DFT results

We ran r2SCAN on N_O with an additional H near the a-SiO2/a-InGaZnO4 interface, model 2 (1.5 Å into the amorphous InGaZnO4 from interface 1) (remark: one site in one model; shallow levels aren't counted; the passivant doesn't stay bonded at the defect; a nearby site is lower; a lower state of another sort isn't counted; includes a wider rearrangement of the stack; its depth differs with its charge) and found that its lowest-formation-energy charge state with the Fermi level at the valence band edge of amorphous InGaZnO4 is 4 e and its most stable charge state when EF lies at the CBM of a-InGaZnO4 is 0.00 e.

We ran r2SCAN on V_O+SH near the interface of amorphous Al2O3 on amorphous InGaZnO4 (0.2 Å into the amorphous InGaZnO4 from interface 1) (remark: one site in one model; shallow levels aren't counted; the passivant doesn't stay bonded at the defect) and found that its lowest-formation-energy charge state with the Fermi level at the valence band edge of amorphous InGaZnO4 is 3 e and its most stable charge state when EF lies at the CBM of a-InGaZnO4 is 1 e.

We ran r2SCAN on O interstitial near the amorphous HfO2/amorphous InGaZnO4 interface (1.8 Å into the amorphous HfO2 from interface 1, bonded to 3 Hf at charge +2, bonded to 1 Ga + 2 Hf + 1 In at charge -2) (remark: one site in one model; shallow levels aren't counted; a charge that is stable in HSE06 wasn't tried in r2SCAN; the defect moves or rebonds away from this site; its depth differs with its charge) and found that its lowest-formation-energy charge state with the Fermi level at the valence band edge of amorphous InGaZnO4 is 0.00 e and its most stable charge state when EF lies at the CBM of a-InGaZnO4 is -2 e.